Calculated properties

At the GGA-PBEsol level, monoclinic MgZn₅TeSSe₄ (Cm, No. 8) shows a bulk modulus K of 60 GPa. At the PET-OMat-S (machine-learned potential) level, rhombohedral GaAl₂B₂Sb₅ (R3m, No. 160) shows a bulk modulus K of 58 GPa. At the GGA-PBEsol level, cubic MgTiIrGa (F-43m, No. 216) shows a bulk modulus K of 162 GPa. At the LDA+SOC level, cubic IrRhCdAl (F-43m, No. 216) shows a bulk modulus K of 218 GPa. According to PET-MAD-S 1.6 (machine-learned potential), tetragonal AgAl₃P₂Te₂ (P-4m2, No. 115) has a bulk modulus K of 60 GPa. At the PET-MAD-S 1.6 (machine-learned potential) level, monoclinic Al₆SbAs₅ (Cm, No. 8) shows a bulk modulus K of 64 GPa. At the PET-MAD-S 1.6 (machine-learned potential) level, tetragonal Fr₂NbSeICl₄ (I4mm, No. 107) shows a bulk modulus K of 15 GPa. According to GAM, tetragonal ordered Cs₀.₅K₁.₅S (P-4m2, No. 115) has a bulk modulus K of 17 GPa. According to GGA-PBEsol, LaSeS (Cm) has a bulk modulus K of 50 GPa. At the SevenNet-0+D3(BJ) (machine-learned potential) level, orthorhombic CaCdSn₂O₆ (Imm2, No. 44) shows a bulk modulus K of 158 GPa. According to PET-OMat-S (machine-learned potential), tetragonal Ti₂CuSn (P4/mmm, No. 123) has a bulk modulus K of 111 GPa. At the MACE-MPA-0 (machine-learned potential) level, Cd2Zn2S3Te (R3m) shows a bulk modulus K of 46 GPa.